DFT results

HgCdO2 (space group C2/m), (11-1) surface by r2SCAN+rVV10 → valence band maximum below the vacuum level 5.48 eV
TlOH·H₂O (space group P2₁/c, no. 14) by rev-vdW-DF2 → net magnetization 0.00 μ_B/atom
Cs₂Li₂SiO₄ (100) (space group P-1, no. 2) by r²SCAN → surface formation energy 0.35 J m-2
LaNiGe3 (space group I4mm) by r2SCAN+DMFT at 600 K with a fixed double counting, paramagnetic → charge gap of the paramagnetic DMFT solution 0.0 eV, mass enhancement m*/m from DFT+DMFT 1.05, DMFT-calculated electronic heat capacity coefficient per f.u. 2.6 mJ/(mol K²), largest unscreened (instantaneous) local moment along one axis within DMFT 0.98 μB, largest long-lived local moment along one axis in paramagnetic DMFT 0.02 μB
CoMn₂O₄ (space group I4₁/amd, no. 141) by r2SCAN+U (remark: the magnetic order is undecided) → site magnetic moment (max.) 3.33 μB, μ0M 0.00 T, FM stabilisation energy against the most favourable competing order -57 meV per magnetic atom [experiment: CoMn2O4 (spinel): saturation moment per atom = 0.014 μB (4 K)]
NaTeF5 (space group Pbcm) by HSE06 → calculated minimum direct band gap 6.99 eV
PrCoSi (space group P4/nmm), (001) surface by r²SCAN → vacuum work function 2.30 eV
hexagonal Y₂O₂S (01-11) (space group P-3m1, no. 164) by r²SCAN → valence band maximum below the vacuum level 5.40 eV
ordered ScSe₀.₂₅S₀.₇₅ (space group Cmmm, no. 65) by r²SCAN → mass per unit volume 4.00 g/cm^3, energy relative to the most stable decomposition products 32 meV/atom, DOS at the Fermi level 0.46 per eV per atom
orthorhombic SiSe₂ (010) by r2SCAN+rVV10 → surface formation energy 0.13 J m-2
Ti4SiC3 (space group P63/mmc), double counting: fixed, bands: r2scan, kelvin: 600 by r2SCAN+DMFT at 600 K with a fixed double counting → proportion of states on the magnetic ions at the poorer edge of the DMFT band gap, defined as 0 if the gap is absent or set by a broad band 0.00 %
Zr3ZnN (space group Cmcm) by r²SCAN → volume per atom 17.1 Å³/atom
AlTeI (space group Pnnm) by r²SCAN → mass per unit volume 3.95 g/cm^3, energy relative to the most stable decomposition products -20 meV/atom, cohesive energy of the solid 3.05 eV per atom
Ba₂CuScO₄ (space group P4/mmm, no. 123) by AFQMC on cohesion (against r2SCAN) → auxiliary-field quantum Monte Carlo correction to the cohesive energy -0.16 eV per atom
Ba₂AsCl (space group R-3m, no. 166) by HSE06 → calculated minimum direct band gap 1.73 eV
Zr₅Te₄ (space group I4/m, no. 87) by the RPA on formation and cohesion (on r2SCAN's orbitals) (remark: from hcp Zr) → RPA formation energy -0.95 eV per atom